First-principles data

Task: estimate the diffusion Monte Carlo on cohesion (with LDA's fixed nodes) result for Ba6SrBr14 [R-3].
Answer: atomisation energy per atom calculated with diffusion QMC 4.16 eV/atom

Q: What does r2SCAN give for TaReB [Pmma]?
A: The theoretical density is 16.78 g/cm^3, the ΔE vs. competing phases is 11 meV per atom, the cohesive energy per atom is 7.86 eV/atom and the DOS(E_F) is 0.36 per eV per atom.

Q: What does r2SCAN give for Na3Pd2AuSe4 [Cm]?
A: The volume is 25 A^3/atom.

Task: estimate the r2SCAN+rVV10 result for MnTa7Nb8S8 [P4mm].
Answer: ΔE_f -0.8 eV/atom

Q: What does r2SCAN give for the MgCu4Sn(311) surface [F-43m]?
A: The surface energy σ is 1.4 J/m2.

Q: What does HSE06 give for Cs2HgS2 [Pbam]?
A: The calculated smallest direct gap is 3.34 eV and the calculated band gap with SOC is 3.29 eV.

Q: What does r2SCAN+rVV10 give for ScMoSbO6 [Pc]?
A: The magnetic moment is 0.0 μB/atom.

Task: estimate the r2SCAN+U+rVV10 result for Ni2SnRuO6 [R3].
Answer: volume 11 A^3/atom

Task: estimate the r2SCAN result for V6Fe12Ga5Ge [Cmmm].
Answer: bulk modulus K 156 GPa

Task: estimate the r2SCAN result for Cs4PtAu2 [Pnma].
Answer: ΔE_f -0.3 eV/atom

Q: What does HSE06 give for Hf4Zr3GeO16 [I-4m2]?
A: The volume is 11 A^3/atom.

Task: estimate the r2SCAN result for Ag2HfSiO5 [P21/c].
Answer: theoretical density 7.05 g/cm^3, ΔE vs. competing phases 97 meV per atom and cohesive energy per atom 5.69 eV/atom